Task: estimate the DFT-PBEsol result for a single O adatom on W(211).
Answer: shortest interatomic distance to W at the equilibrium adsorption site (lowest in energy) 1.92 Å, had at the global-minimum site (zero at the clean surface's outermost atom) 1.46 Å, Bader charge at the most stable site -1.05 e and abs(ms) of the adatom from Hirshfeld partitioning, lowest-energy adsorption site 0.00 Bohr magnetons